First-principles data

crystal  space group  system  functional  remark  ¹⁷⁷Hf isotropic hyperfine parameter a_iso [MHz]  ¹⁷⁷Hf anisotropic hyperfine parameter b (A∥ = a + 2b) [MHz]
hafnium dioxide  Pca21, orthorhombic  oxygen divacancy (VO–VO), charge +1, spin 1/2, on the O site with 3 Hf at a mean 2.10 Å and the O site with 4 Hf at a mean 2.18 Å, about C1 symmetry, nucleus: Hf with 6 O at 2.03 to 2.20 Å, 5.12 Å from the atom with the most spin  DD-PBE0 on HSE06 geometries  hardly checked against measurements for such a metal; the electron may be partly the host's own; the orbital term is left out, and may be large; the isotropic part lacks core polarization  15.4  1.31